| Crystal | Space group | System | Theory | Remark | ω_max(Γ) [1/cm] |
|---|---|---|---|---|---|
| C14H9I | Pnma, #62 | pressurized to 3 GPa | r²SCAN+D3(BJ) | without LO-TO splitting | 3228 |
| TiSn3SSe7 | P3m1 | - | PET-MAD-S 1.6+D3(BJ) (machine-learned potential) | without LO-TO splitting | 332 |
| B4NP2As | Pm, #6 | - | PET-OMAD-S (machine-learned potential) | without LO-TO splitting | 905 |
| C12H14MnN4O14 | P-1, #2 | pressurized to 0.5 GPa | r²SCAN+rVV10 | without LO-TO splitting | 3694 |
| PbMg5Se6 | C2/m | - | MACE-MPA-0 (machine-learned potential) | without LO-TO splitting | 274 |
| PtIrMnMg | F-43m, #216 | - | HSEsol | not the ground state; without LO-TO splitting | 326 |
| C8H12O4 | P-1 | at 6 GPa | HSE06+D3(BJ) | without LO-TO splitting | 3672 |
| Pb10SSeTe8 | C2/m, #12 | - | PET-OMat-S (machine-learned potential) | without LO-TO splitting | 170 |
| rocksalt HfC | - | - | r2SCAN | without LO-TO splitting | 420 |
| BiInAu3Ni | P3m1, #156 | - | PET-OMat-S (machine-learned potential) | without LO-TO splitting | 170 |
| Zr6C | P-31m | - | PET-OMAD-S (machine-learned potential) | without LO-TO splitting | 544 |
| MoRuNb2 | P4/mmm, #123 | - | PET-OMat-S (machine-learned potential) | without LO-TO splitting | 264 |
| Ag5Y2Si2 | P4/mmm, #123 | - | PBEsol | without LO-TO splitting | 443 |
| SnGe5SeTe5 | Pm, #6 | - | PET-OMat-S (machine-learned potential) | without LO-TO splitting | 173 |
| CdCuPdLa | R3m, #160 | - | PBEsol | without LO-TO splitting | 177 |
| CoPt2Mn | I4/mmm, #139 | - | SevenNet-l3i5 (machine-learned potential) | not the ground state; without LO-TO splitting | 218 |